Calculations on the (100) surface of CaRhSi (P4/nmm) (14.3 Å film) with r²SCAN+SOC yield an electronic density of states near the Fermi level (within about 0.2 eV) of 0.521 states/eV per atom.

Calculations on a (001)-oriented Co5 Se8 surface (F-43m, cubic) (4.8 Å slab) with PBEsol yield an electronic density of states near the Fermi level (within about 0.2 eV) of 0.611 states/eV per atom.